Simulation summary

At the HSE06 level, the Ge–F complex (Ge_In–Fᵢ) in c-In₂O₃ (charge +1, spin 1/2, on the In site with 6 O at a mean 2.18 Å, about C1 symmetry, nucleus: In with 6 O at 2.12 to 2.28 Å, 3.55 Å from the atom with the most spin) (remark: a lower, rearranged state exists) shows a ¹¹⁵In nuclear quadrupole coupling constant of 144 MHz, a quadrupolar asymmetry parameter ηQ of 0.87, a spin-up minus spin-down electron count in the atom's Voronoi cell of -0.001 electrons, a Ns↑ − Ns↓ in the atom's PAW sphere of -0.001 electrons and a l = 1 component of the spin population in the atom's PAW sphere of -0.001 electrons.